- AlO$_9$V$_3$ (space group C2/c, No. 15): DFT-r2SCAN shear modulus μ 35 GPa, Young's modulus 85 GPa
- α′-Ga$_2$S$_3$ (space group Cc, No. 9): r2SCAN+rVV10 shear modulus μ 28 GPa, Young's modulus 69 GPa
- Lu$_2$O$_7$Ru$_2$ (space group Fd$\bar{3}$m, No. 227): r2SCAN+U shear modulus μ 104 GPa, Young's modulus 268 GPa
- AlB2-type TiB2 (space group P6/mmm): DFT-r2SCAN shear modulus μ 266 GPa, Young's modulus 596 GPa; vs experiment: shear modulus = 238 GPa (typical polycrystalline ceramic, density 4.48 g/cm3), Young's modulus = 570 GPa (ceramic, commercial tile, manufacturer's static value)
- RuRh4 (space group I4/m): DFT-r2SCAN shear modulus μ 177 GPa, Young's modulus 443 GPa
- Cu$_2$HgS$_3$SeSi (space group Pmn2$_1$, No. 31): r2SCAN+rVV10 shear modulus μ 28 GPa, Young's modulus 76 GPa
- Ca2CuO2Cl2 (space group I4/mmm): DFT-r2SCAN shear modulus μ 37 GPa, Young's modulus 91 GPa
- NaCl-type BiGd: DFT-r2SCAN shear modulus μ 34 GPa, Young's modulus 86 GPa
- O$_{19}$Sr$_8$V$_6$ (space group Pmmm, No. 47): DFT-r2SCAN shear modulus μ 89 GPa, Young's modulus 224 GPa
- BFeSi (space group Cmcm, No. 63): DFT-r2SCAN shear modulus μ 89 GPa, Young's modulus 225 GPa
- Ba$_3$InIr (space group P2$_1$/c, No. 14): r2SCAN+rVV10 shear modulus μ 10 GPa, Young's modulus 27 GPa
- S$_2$Sc$_4$Si (space group Cmcm, No. 63): r2SCAN+rVV10 shear modulus μ 53 GPa, Young's modulus 135 GPa
- Au$_6$Rb$_4$S$_2$Se$_3$ (space group P$\bar{6}$2c, No. 190): r2SCAN+rVV10 shear modulus μ 8 GPa, Young's modulus 21 GPa
- NbNi$_4$Rh (space group F$\bar{4}$3m, No. 216): DFT-r2SCAN shear modulus μ 124 GPa, Young's modulus 319 GPa
- GeSiY (space group Cmcm, No. 63): DFT-r2SCAN shear modulus μ 53 GPa, Young's modulus 131 GPa
- CeCoSb$_2$ (space group P4/nmm, No. 129): r2SCAN+rVV10 shear modulus μ 48 GPa, Young's modulus 115 GPa